Calculated properties

monoclinic AgGeO6Te in C2/c | r2SCAN | average Bader charge of Ag: 1.16 e | average Bader charge of Ge: 2.54 e | average Bader charge of Te: 3.41 e | average Bader charge of O: -1.18 e
Sr3Pd in Cmcm | r2SCAN+rVV10 | C11: 44.2 GPa | C12: 14.0 GPa | C13: 16.9 GPa | C22: 31.3 GPa | C23: 9.0 GPa | C33: 28.9 GPa
monoclinic C20H14OS in P2_1/m | HSE06 | calculated direct gap E_g^dir: 1.89 eV | calculated band gap with SOC: 1.87 eV
cubic Fe7Si6Zr4 in Im-3m | r2SCAN | total magnetic moment per atom: 0.00 Bohr magnetons per atom
tetragonal AlCuNiZn in P4mm | r2SCAN | ε_1 at 633 nm: -5.2 | imaginary part of the dielectric constant at a wavelength of 633 nm: 7.7
orthorhombic PuS3Sc in Pnma | r2SCAN | magnitude of the spin contribution to the plutonium magnetic moment in the presence of SOC: 4.54 μ_B | total spin moment (SOC included): 4.84 μB per formula unit
orthorhombic Cu5GaLa2 in Cmcm | r2SCAN | V_zz(Ga): 1.20 ×10²¹ V/m² | Ga-site field-gradient asymmetry parameter: 0.68 | absolute value of eQV_zz/h at the gallium nucleus: 4.95 MHz | highest-frequency Ga NQR line: 2.66 MHz
monoclinic Cu2O10Se2Tl in C2/m | r2SCAN | V_zz(Se): 7.97 ×10²¹ V/m² | Se-site field-gradient asymmetry parameter: 0.97
Y2Ti2Ge2N in I4/mmm | r2SCAN | nearest-neighbour Ti–N distance: 2.06 Å | nearest-neighbour Y–N distance: 2.52 Å | nearest-neighbour Ti–Ge distance: 2.81 Å
tetragonal Ag2Mg3Pt in P4/mmm | r2SCAN | bandwidth of hyperbolic dispersion: 0.00 eV | mean interband ε″ (800–2500 nm): 31
rhombohedral CsF6K2Pu in R3 | r2SCAN+U | site-projected magnetic moment of Pu: 4.37 μ_B
orthorhombic LaPdSr in Cmcm | r2SCAN+rVV10 | interband ε_2 at 0.5 eV: 43 | interband ε_2 at 0.75 eV: 30 | interband ε_2 at 1 eV: 23 | interband ε_2 at 1.25 eV: 22 | interband ε_2 at 1.5 eV: 16 | interband ε_2 at 2 eV: 9.9
BiIr4S8 in C2/m | r2SCAN | orbital-resolved DOS at E_F for Bi 6s (eV⁻¹ per Bi atom): 0.006 | orbital-resolved DOS at E_F for Bi 6p (eV⁻¹ per Bi atom): 0.25 | orbital-resolved DOS at E_F for Ir 5d (eV⁻¹ per Ir atom): 0.018 | orbital-resolved DOS at E_F for S 3p (eV⁻¹ per S atom): 0.013
tetragonal AgCuTi in P4/nmm | r2SCAN | shear modulus G: 45.3 GPa | Young's modulus E: 121 GPa | negative ratio of transverse to axial strain: 0.34 | volumetric mass density: 7.94 g/cm^3 | inverse volume compressibility: 124 GPa | universal anisotropy index A^U: 1.4
cubic Ge6Ir7Zr4 in Im-3m | r2SCAN | mean atomic volume: 16.1 Å³ per atom
Na4Mn3CrSe8 in R-3m | r2SCAN | orbital-resolved DOS at E_F for Mn 3d (eV⁻¹ per Mn atom): 0.43 | orbital-resolved DOS at E_F for Cr 3d (eV⁻¹ per Cr atom): 0.10 | orbital-resolved DOS at E_F for Se 4p (eV⁻¹ per Se atom): 0.44
tetragonal CuIr2Nb in I4/mmm | r2SCAN | average Bader charge of Nb: 1.59 e | average Bader charge of Ir: -0.86 e | average Bader charge of Cu: 0.13 e
Y2Ni2Pt5Cu in P4/mbm | r2SCAN | ΔH_f: -0.75 eV atom⁻¹
tetragonal F2I2PbRb2 in I4/mmm | r2SCAN + spin-orbit coupling | spin-orbit-induced spin splitting in the valence band: 0.00 meV | spin-splitting coefficient α_VB: 0.00 eV Å | conduction band spin-splitting energy: 0.00 meV | spin-splitting strength α in the conduction band: 0.00 eV Å
cubic BaEuKO6W in F-43m | HSE06 | calculated direct gap E_g^dir: 3.53 eV
monoclinic Br4Cl2TaTl2 in C2/m | r2SCAN+rVV10 | density of states effective mass for electrons: 5.4 mₑ | N_C (300 K): 3.1e+20 cm⁻³ | energy separation to the next conduction band of the same spin: 0.04 eV | hole effective mass m_p*: 4.0 mₑ | hole DOS effective mass: 5.6 mₑ | VB effective density of states at room temperature: 3.3e+20 cm⁻³
SbTe3 in Pmmm | r2SCAN+rVV10 | Drude plasma energy ħΩ_p: 8.14 eV | Fermi velocity v_F (rms): 12.0 ×10⁵ m/s | ρ_0λ product: 9.57 ×10⁻¹⁶ Ω m² | minimum unscreened plasma frequency: 6.51 eV | largest principal plasma frequency: 9.63 eV | ρ × λ (best axis): 7.73 ×10⁻¹⁶ Ω m²
TiCoNiIn in F-43m | r2SCAN | average Bader charge of Ti: 1.35 e | average Bader charge of Co: -0.57 e | average Bader charge of Ni: -0.80 e | average Bader charge of In: 0.02 e
Cu13SnVAs2S16 in Cc | r2SCAN | mean atomic volume: 18.0 Å³ per atom
Ca5CuGa4 in P4/mmm | r2SCAN | ρλ product along the least favorable axis: 17.8 ×10⁻¹⁶ Ω m²
tetragonal BiIn3Pd4Sr2 in P-4m2 | r2SCAN | calculated band gap with SOC: 0.00 eV
monoclinic BBr3C2Gd4 in P2_1/m | r2SCAN | orbital-resolved DOS at E_F for Gd 5d (eV⁻¹ per Gd atom): 0.35 | orbital-resolved DOS at E_F for Gd 4f (eV⁻¹ per Gd atom): 0.010 | orbital-resolved DOS at E_F for B 2p (eV⁻¹ per B atom): 0.10 | orbital-resolved DOS at E_F for C 2p (eV⁻¹ per C atom): 0.051 | orbital-resolved DOS at E_F for Br 4p (eV⁻¹ per Br atom): 0.022
monoclinic CuGdKO3 in C2/m | HSE06 | calculated direct gap E_g^dir: 3.56 eV
monoclinic C26H30N4O9 in C2 | r2SCAN+rVV10 | density of states effective mass for electrons: 14 mₑ | N_C (300 K): 1.3e+21 cm⁻³ | energy of the next conduction band above the lowest one: 0.00 eV | hole effective mass m_p*: 29 mₑ | hole DOS effective mass: 14 mₑ | VB effective density of states at room temperature: 1.3e+21 cm⁻³
Sc2CS in R-3m | r2SCAN | interband ε_2 at 0.5 eV: 0.09 | interband ε_2 at 0.75 eV: 2.7 | interband ε_2 at 1 eV: 6.0 | interband ε_2 at 1.25 eV: 7.2 | interband ε_2 at 1.5 eV: 7.3 | interband ε_2 at 2 eV: 9.9
monoclinic ordered Hf0.5Zr0.5IrSb in Pm | r2SCAN | bulk/shear modulus ratio: 2.14 | longitudinal wave velocity: 4.77 km/s | shear-wave speed c_s: 2.56 km/s | Debye sound velocity v_D: 2.86 km/s | Θ_D: 308 K | minimum lattice thermal conductivity: 0.72 W/m·K
orthorhombic Al3Ir2NiScZr2 in Amm2 | r2SCAN (remark: metallic, and in good metals electrons carry most of the heat) | bulk/shear modulus ratio: 2.78 | longitudinal wave velocity: 5.27 km/s | shear-wave speed c_s: 2.60 km/s | Debye sound velocity v_D: 2.92 km/s | Θ_D: 340 K | minimum lattice thermal conductivity: 0.89 W/m·K